First-principles data

bare (100)-oriented copper surface, ordered monolayer of the alkyne C14H26 (R-C≡CH → RCC* + ½ H2, R = dodecyl), 1-molecule cell, 3.94 molecules/nm² / rev-vdW-DF2 / number of gauche bonds in the tails 0 per cell / mean number of bonds to the surface 6 per molecule / mean bond length from the molecule's C to the surface's Cu 2.13 Å